First-principles data

CSi2 in Imm2 by DFT-PBEsol → average volume per atom 12.8 Å3/atom
Sc5YN6 in No. 12 by DFT-PBEsol → average nearest-neighbor distance at the 6-coordinate Y site 2.333 Å
GeSi7 in No. 6 by PET-MAD-S 1.6 (machine-learned potential) (remark: without LO-TO splitting) → ω_max(Γ) 501 1/cm
half-Heusler NiTiSb by PET-OMat-S (machine-learned potential) → lowest optical-branch frequency at the BZ center (negative for an imaginary mode) 203.6 1/cm